Computed values

According to RPBE//rev-vdW-DF2, adsorbed CH3CH(CH3)CH3 on Al/Ir-terminated IrAl(110) (remark: the same calculation in rev-vdW-DF2 missed its lab check) has an E_ads (negative if bound) of 0.25 eV and an E_f (vs. CH4(g), H2(g)) of 2.61 eV.
At the ωB97M-V//r²SCAN+rVV10 level, MoF6 adsorbed on amorphous Al2O3 with 7.2 F per nm² (coverage 0.90 per nm², intact) (remark: not checked against measurements; one small patch, and a learned potential made the glass; the surface is metastable, as it has a lower form; at best metastable, as a reacted form is lower in r2SCAN+rVV10) shows an adsorption energy E_ads (negative = exothermic) of -0.72 eV.
At the rev-vdW-DF2 level, Ru(EtCp)2 adsorbed on bare NiAl(110) (coverage 1.08 × 10¹⁴ cm⁻², molecular state) (remark: the same calculation in r2SCAN+rVV10 missed its lab check) shows an adsorption energy E_ads (negative = exothermic) of -0.88 eV.
According to rev-vdW-DF2, AlMe2(OiPr) adsorbed on bare cubic TaN(100), distorted (coverage 0.65 × 10¹⁴ cm⁻², molecular state) (remark: the same calculation in r2SCAN+rVV10 missed its lab check; the thin slab distorts; counts from the monomer, though the vapour can be largely dimers; the surface is metastable, as it has a lower form) has an adsorption energy E_ads (negative = exothermic) of -2.89 eV.
According to r²SCAN+rVV10, Cl2 on the Ge(100)-(2×1):Cl surface, one Cl on every dimer atom (coverage 0.78 × 10¹⁴ cm⁻², molecular state) (remark: not checked against measurements; at best metastable, as a reacted form is lower in r2SCAN+rVV10) has an adsorption energy E_ads (negative = exothermic) of -0.19 eV.
At the ωB97M-V//r²SCAN+rVV10 level, HF/a-SiO2 (2.1 OSiMe3 nm⁻², 2.1 OH nm⁻²) (coverage 0.69 × 10¹⁴ cm⁻², molecular state) (remark: not checked against measurements; distant slab atoms move, so it may depend on the cell's size; one small patch, and a learned potential made the glass; the surface is metastable, as it has a lower form) shows an adsorption energy E_ads (negative = exothermic) of -0.53 eV.
According to r²SCAN+rVV10//rev-vdW-DF2, CH3-precovered (2.8 nm⁻²), Al-terminated RuAl(100) with adsorbed RuO4 (1.07 nm² surface supercell) (remark: the same calculation in rev-vdW-DF2 missed its lab check on clean surfaces; the surface itself rearranges) has an E_ads (negative if bound) of -8.42 eV and an adsorption energy relative to that on the clean surface (positive = destabilized) of -0.13 eV.
At the RPBE-D3//r²SCAN+rVV10 level, HfCp2Me2 adsorbed on amorphous Si2N2O with 1.7 NH2, 3.4 OH and 3.4 NH per nm² (coverage 0.85 × 10¹⁴ cm⁻², molecular state) (remark: not checked against measurements; one small patch, and a learned potential made the glass; the surface is metastable, as it has a lower form) shows an adsorption energy E_ads (negative = exothermic) of -0.89 eV.
At the r²SCAN+rVV10 level, O2 on GaN(0001) with 75% of top Ga sites capped by NH2 and 25% by NH3 (coverage 0.95 × 10¹⁴ cm⁻², molecular state) (remark: not checked against measurements; the slab has an unscreened polarization field) shows an adsorption energy E_ads (negative = exothermic) of -0.13 eV.
At the r²SCAN+rVV10//rev-vdW-DF2 level, SiCl3CH3 on Si-terminated RhSi(011) in the MnP structure, indexed with b < a < c (remark: the same calculation in rev-vdW-DF2 missed its lab check) shows an E_ads (negative if bound) of -0.54 eV and a ΔEf [CH4(g)/SiH4(g)/HCl(g)/H2(g) reference] of -3.03 eV.
According to r²SCAN+rVV10, phenol adsorbed on Si(100)-(2×1), with one OH and one H on each dimer, and every OH on the same side of the row (coverage 0.85 × 10¹⁴ cm⁻², molecular state) (remark: not checked against measurements) has an adsorption energy E_ads (negative = exothermic) of -0.82 eV.
At the ωB97M-V//r²SCAN+rVV10 level, SiH4 adsorbed on bare amorphous InGaZnO4 (coverage 0.86 per nm², intact) (remark: not checked against measurements; one small patch, and a learned potential made the glass; at best metastable, as a reacted form is lower in r2SCAN+rVV10) shows an adsorption energy E_ads (negative = exothermic) of -0.59 eV.